Computed values

chlorinated m-HfO2(-111) with 9.2 Cl/nm², ligand transfer Cl* + HI → I* + HCl, which hands I to a top Hf atom (originally bonded to 4 O and 3 Cl), 1.31 nm² supercell by RPBE//r²SCAN+rVV10 (remark: r2SCAN+rVV10 missed its lab check on barriers; a lower path may exist; includes the strain of a crowded layer; the product has a lower form; the saddle may be that of another motion) -> maximum energy climb along the path through desorption, from any state to a later one 1.73 eV